DFT-r2SCAN gives the (112) APB in InSb (F4̄3m, No. 216) (translation state displaced in-plane from the ideal structure, arithmetic mean of two crystallographically distinct boundaries) (remark: not checked against measurements; the two boundaries charge each other, so it depends on their spacing) a fault energy per unit area of 325 mJ/m².
r2SCAN+rVV10 on rescaled rev-vdW-DF2 geometries predicts that atomic fluorine incorporated interstitially in tetragonal WSi₂ just below its Si-terminated (112) facet (areal fluorine concentration 1.2 nm⁻², lowest-energy configuration with the atom 2.15–4.3 Å below the surface) (remark: the same calculation in rev-vdW-DF2 missed its lab check on pure metals; metastable, as a structure with a displaced host atom lies lower) has a solution energy E_sol of F relative to HF(g) − ½ H₂(g) (E_sol < 0 exothermic) of 4.67 eV and an E_rel with respect to F_ads of 6.68 eV.
LAK predicts that CdCu₂ Laves phase (P6₃/mmc, No. 194) (remark: not checked against measurements) has a spin-summed Fermi surface area of 31.7 Å⁻², an average carrier speed at the Fermi level of 9.36 ×10⁵ m/s and a N(EF) of 0.339 states/(eV atom).
ωB97M-V with measured sublimation enthalpies predicts that the reaction Ru(C2H5)Cp(CO)2(g) + 2 CH3CH(CH3)OH(g) → Ru(s) + 2 CH3C(CH2)OH(g) + 7/2 C2H4(g) + 2 CO(g) (remark: this method missed its lab check) has an enthalpy of reaction at 298 K of 3.61 eV.
LAK on r2SCAN geometries gives an O atom (bonded to 2 In, 1 Ga and 1 Zn; 3.17 Å from the defect) at an O vacancy (charge 0; the missing O was bonded to 1 In, 1 Ga and 2 Zn; nearest metals Ga at 1.7 Å, Zn at 1.9 Å, Zn at 2.0 Å, In at 2.9 Å and Ga at 3.2 Å) in a-In–Ga–Zn–O with cation ratio In:Ga:Zn = 4:2:3 (remark: such values missed their lab check; a learned potential made the glass) a ¹⁷O quadrupolar coupling constant C_Q of -3.90 MHz.
DFT-r2SCAN gives an H atom (neighbours Zn at 1.72 Å (which has 3 O), Zn at 1.81 Å (4 O), Zn at 1.92 Å (4 O); nearest O at 2.60 and 2.65 Å) at interstitial H (charge -1; as H on metal; nearest metals Zn at 1.7 Å, Zn at 1.8 Å, Zn at 1.9 Å, Ga at 3.1 Å and Ga at 3.5 Å) in amorphous Ga-Zn-O with Ga:Zn = 2:1 (remark: such values missed their lab check, which had only other elements; a learned potential made the glass; usually not the lowest form at this charge; includes a lasting rearrangement of the glass) a C_Q (e²qQ/h) of ²H of 0.047 MHz and an asymmetry parameter of the nuclear quadrupole interaction of 0.59.
DFT-HSE06 gives the As_N defect in beta-Si₃N₄ (3-fold Si-coordinated N site, mean distance 1.74 Å, total magnetic moment 1 μB for q = -1 and 0 μB for q = -2, metastable configuration for q = -2) (remark: one charge is never the lowest (negative U); such values missed their lab check) a luminescence band width at 0 K for capture of a hole by the defect with charge -2 of 0.73 eV.
B2GP-PLYP-D3(BJ)//ωB97X-D3(BJ) gives RuHCl → RuH + Cl (gas phase) (remark: not checked against measurements; a ground state's spin is unsure) a bond dissociation energy D_0 of 3.44 eV.
RPBE gives Zn at the coincidence interface of Cu(111) with Ti-terminated TiN(111) (one solute atom per 0.66 nm², matched at 4:3 surface cells, rotated by 30°, TiN strained by -2.4% and -2.4%) (remark: not checked against measurements; an idealized interface, with no sites tried inside the TiN) a min E_seg vs. substitutional solute in bulk Cu (E_seg < 0: segregation favored) of -0.07 eV.
DFT-PBEsol gives substitutional Cl on Al sites at the RuAl(110)/3C-SiC(111) interface (Si-terminated SiC) (1 solute per 1.64 nm², 13:20 surface unit cell match, twist angle 16.1°, SiC strain 0.8% and -1.3%) (remark: the same calculation in r2SCAN missed its lab check; an idealized interface, with no sites tried inside the SiC; includes a transfer of charge that parted faces wouldn't have) a change in ideal work of separation per segregant atom, Rice-Wang thermodynamic model, segregant on the SiC fracture surface (negative if embrittling) of -1.62 eV.
DFT-r2SCAN predicts that an O atom (of a hydroxyl; neighbours Ga at 1.86 Å (which has 4 O), Zn at 2.15 Å (4 O); H at 0.972 Å; 0.97 Å from the defect) at interstitial H (charge -1; as a hydroxyl; nearest metals Ga at 2.3 Å, Zn at 2.8 Å, Ga at 3.0 Å, Ga at 3.1 Å and Ga at 3.1 Å) in amorphous Ga-Zn oxide (Ga:Zn = 5:1) (remark: not checked against measurements; a learned potential made the glass; metals trap two of the electrons, and in HSE06 such forms are almost never as stable as charge +1; without the cell's charged background, about 0.2 eV higher per unit of positive charge; with the core hole its sign may differ) has an initial-state contribution to the O 1s binding energy shift from the average over O atoms in the defect-free film of 0.14 eV and a ΔEB(O 1s, initial state) with respect to the same site in the defect-free cell of -0.25 eV.
r2SCAN+rVV10 gives the band of the bend of OH bonded to Si (the highest in wavenumber of 3 such; one mode per cell) at the reacting site before the step O-H* + SiMe3Cl → O-SiMe3* + HCl on a-SiO₂ (4.1 OH/nm²) (1.5 nm² surface cell) (remark: such values missed their lab check in r2SCAN+rVV10; one small patch, and a learned potential made the glass) a band position (harmonic approximation) of 1084 cm⁻¹.
r2SCAN + SOC predicts that GaPd₂Y (Pnma, No. 62) (DFT structure at the r2SCAN level, a axis longest and c shortest) has a product of bulk resistivity and electron mean free path for current along a, with constant mean free path of 22.0 ×10⁻¹⁶ Ω m², a ρ₀λ product along b (constant mean free path approximation) of 11.3 ×10⁻¹⁶ Ω m², a ρ₀λ product along c (constant mean free path approximation) of 22.9 ×10⁻¹⁶ Ω m² and a ρ0λ from the directionally averaged conductivity in the constant-mean-free-path approximation of 16.9 ×10⁻¹⁶ Ω m².
rev-vdW-DF2 gives CH₃CHOH(a) → CH₂CHOH(a) + H(a) on the Mo(110) facet (remark: not checked against measurements) an energy change of the surface reaction, each species adsorbed on its own of -0.58 eV.
B2GP-PLYP-D3(BJ)//ωB97X-D3(BJ) predicts that gaseous CFCl2Br (name: bromodichlorofluoromethane) (remark: not checked against measurements; spin-contaminated) has a first VDE of the corresponding monoanion of 3.10 eV.
HSE06 (relaxed in HSE06) gives an interstitial O2 molecule in amorphous InGaZnO4 of low density (5.53 g/cm³) (at a site beside a void where it rests at charge 0 as a triplet O2 molecule, with O bonded to no metal, and O bonded to Zn at 2.28 Å) (remark: a learned potential made the glass; not checked against measurements, and a related check on crystals missed; one site in one model) a transition level ε(0/2-) measured down from the CBM of 0.49 eV, a transition level ε(0/-) measured down from the CBM of 0.82 eV and a transition level ε(-/2-) measured down from the CBM of 0.17 eV.
B2GP-PLYP-D3(BJ)//ωB97X-D3(BJ) gives the gas-phase dissociation 4-CF3C6H4NH2 → C7H5F3N (SMILES [NH]c1ccc(C(F)(F)F)cc1) + H (parent molecule: 4-(trifluoromethyl)aniline) (remark: not checked against measurements; spin-contaminated) a bond dissociation energy D_0 of 4.10 eV.
LC-ωPBE-D3(BJ)/SMD//B3LYP-D4 with no outer waters and a literature proton hydration energy predicts that the aqueous half-reaction [Cu(C4H13N3)(H2O)2]²⁺ + e⁻ ⇌ [Cu(C4H13N3)(H2O)]⁺ + H2O (ligand, in any protonation state: diethylenetriamine) (remark: the same calculation in ωB97M-V/SMD missed its lab check; the method's mean absolute error on like measurements is 0.44 V) has a standard electrode potential vs SHE of -0.09 V.
HSE06 on r2SCAN+rVV10 geometries gives Y in place of Hf at the head-to-tail 90° domain wall on (011) in polar orthorhombic (Pca21) HfO2 (a twin that exchanges b and c, by the operation (a,c,b), charge -1, defect at (0.5, 0.5, 0) of the non-polar parent's cell, one defect per 74 Å² of wall, wall moving with oxygen staying in its cation tetrahedron) (remark: not checked against measurements; the periodic cell distorts the wall's potential step; the wall slides freely from some places; uncorrected for its images' field, which can attract the wall) a ΔE_barrier for the DW to pass the defect, overall, easier direction of 0.145 eV and a ΔE_barrier for the DW to pass the defect, overall, harder direction of 0.170 eV.
ωB97M-V//ωB97X-D3(BJ) predicts that the loss of F⁻ from NbF₂Cl₃ on gas-phase electron attachment to leave neutral NbFCl₃ (remark: not checked against measurements) has a thermochemical reaction threshold ΔE(0 K) of 1.31 eV.
DFT-r2SCAN gives an In atom (bonded to 6 O; 3.90 Å from the defect) at interstitial H (charge +1; as a hydroxyl; nearest metals Zn at 2.4 Å, In at 2.7 Å, Ga at 2.8 Å, In at 2.8 Å and Zn at 3.0 Å) in a-In–Ga–Zn–O with cation ratio In:Ga:Zn = 5:1:3 (remark: not checked against measurements; a learned potential made the glass; without the cell's charged background, about 0.2 eV higher per unit of positive charge; with the core hole its sign may differ) an initial-state contribution to the In 1s binding energy shift from the average over In atoms in the defect-free film of 0.21 eV and a ΔEB(In 1s, initial state) with respect to the same site in the defect-free cell of 0.01 eV.
rev-vdW-DF2 predicts that single-layer GaS covered by an antiparallel SnS₂ monolayer in the AbbA BaC arrangement (stacking written from the bottom layer up, anion sites capitalized, lattice mismatch fully accommodated by strain) (remark: not checked against measurements; sensitive to the choice of valence shells) has an interlayer distance between facing atomic planes of 3.072 Å.
HSE06-D3(BJ)//r2SCAN+rVV10 predicts that the reaction [C6H5N]H* + Hf(NMe2)4 → [C6H5N]Hf(NMe2)3* + HNMe2 (Hf(NMe2)4 = tetrakis(dimethylamido)hafnium) at a full inhibitor layer of aniline (bound by aniline + OH* → C6H6N* + H2O; 2.7 per nm²) on amorphous TiO₂ surface with an OH density of 4.1 nm⁻² (surface cell area 1.46 nm²) (remark: not checked against measurements; one patch of a glass that a learned potential made) has a transition-state energy referenced to the reactants at infinite separation of -0.49 eV, a barrier height measured from the adsorbed state of 1.79 eV, a ΔEr for forming the adsorbed products from the non-interacting reactants of -1.57 eV and an overall reaction energy, separated reactants to separated products of -1.01 eV.
transition-state theory on ωB97M(2)//PBE0-D3(BJ) gives the gas-phase reaction YCp3 + HF → YCp2F + CpH (remark: not checked against measurements; the reactants first form a complex; the barrier from the reactants' complex may be much higher) a log10(k_obs/s⁻¹) under pseudo-first-order conditions, 100 Pa co-reactant, 200 °C of 5.5, a log10(k_obs/s⁻¹) under pseudo-first-order conditions, 100 Pa co-reactant, 300 °C of 5.2 and a log10(k_obs/s⁻¹) under pseudo-first-order conditions, 100 Pa co-reactant, 400 °C of 4.9.
HISS + transition-state theory with a kT/h prefactor predicts that a regular Si-O bond near the interface of SiO2 on Si(001) (0.7 Å into the amorphous SiO2 from interface 1, total charge 0, reaction: among the atoms of Si-O + H2O, a step that breaks O-H and forms Si-O and O-H) (remark: one path at one site in one model; a more direct path may be much lower; not checked against measurements) has a log10 k_−1 (k_−1 in s⁻¹, reverse step, ZPE-corrected) at 125 °C of 9.7 and a log10 k_−1 (k_−1 in s⁻¹, reverse step, ZPE-corrected) at 400 °C of 11.2.
CCSD(T)//ωB97X-D3(BJ) predicts that gaseous BMe2(AsH3) (name: (arsine)dimethylboron) (remark: not checked against measurements) has a vertical detachment energy (VDE) of the structurally rearranged anion of 3.23 eV.
DFT-r2SCAN gives cation-codoped polar orthorhombic ZrO₂ containing In (6.25% of cation sites) and Nb (6.25% of cation sites) (fully relaxed Zr₂₈In₂Nb₂O₆₄ supercell, one special quasi-random structure) (remark: not checked against measurements) a unit-cell edge length a of 5.288 Å, a unit-cell parameter b of 5.063 Å and a cell length c of 5.096 Å.
PBEsol on r2SCAN+rVV10 geometries predicts that a substrate-free ZrO₂ film 6 cation layers thick, cut parallel to the (001) plane of the tetragonal P42/nmc crystal (3 adsorbed H₂O per face per 26 Å² surface unit cell, indices based on a 3.6 × 3.6 × 5.2 Å unit cell) (remark: the same calculation in r2SCAN+rVV10 missed its lab check; the film left that phase as it relaxed, and what it became depends on the search) has a mean H₂O uptake energy per molecule, relative to the adsorbate-free film (negative if downhill) of -1.067 eV.
rev-vdW-DF2//r2SCAN+rVV10 predicts that the reaction MoCl5 → MoCl4* + Cl* at a full inhibitor layer of 1-hexyne (bound by BuCCH → C6H9* + ½ H2; 5.6 per nm²), less one molecule per cell, on clean (100)-oriented TiN surface (surface cell area 1.78 nm²) (remark: not checked against measurements; other bonds change too; the inhibitors move aside, over an unknown barrier) has a ΔEr for forming the adsorbed products from the non-interacting reactants of -3.49 eV.
DLPNO-CCSD(T)/CBS//B3LYP-D4 plus ωB97M-V/SMD solvation predicts that the aqueous-phase reaction between Si(OH)₂(CH₃)(OSiH₃) and HCl forming SiCl(OH)₂(CH₃) and SiH₃(OH) (undissociated solutes at 1 mol L⁻¹ in pure water, no explicit solvent molecules) (remark: checked against only a few measurements) has a Gibbs free energy change for the reaction at 25 °C of 10.5 kJ mol⁻¹.
HSE06 on r2SCAN geometries gives β-Ga2O3 (C2/m) with Si on 8.33% of the Ga sites (3.2×10²¹ cm⁻³) (periodic array of neutral dopants, site beside 4 O, at the undoped r2SCAN lattice, no spin-orbit coupling) (remark: this method missed its lab check) a Fermi energy EF above the valence-band maximum (VBM) of 5.847 eV, a shift of the absorption edge to higher energy of 1.722 eV, a conduction-electron optical mass m_opt of 0.550 m_e and a Drude plasma frequency of 2.82 eV.
r2SCAN ΔSCF on r2SCAN+rVV10 geometries gives a Cl atom (bonded to Si and Co of the surface; one of 2 alike) of reacted SOCl2 (split into OS (on Co and Si) and 2 × Cl (on Co and Si)) on Si-terminated bare CoSi₂(111) surface (outermost trilayer Si-Co-Si) (at a coverage of 0.91/nm²) (remark: its lab check passed, but had no case like this; other products may be lower) a Cl 2p3/2 core-electron binding energy (CEBE) from EF on a scale anchored to one measured line of 198.75 eV.